## one Ir atom inserted into an a-C:H network containing 36% hydrogen, charge 0, mean over cells' lowest sites
r²SCAN results
remark: this method missed its lab check; the glass is a bond-switching model; charge or spin leaves the guest in some cells
nearest-neighbor distance of Ir: 1.79 Å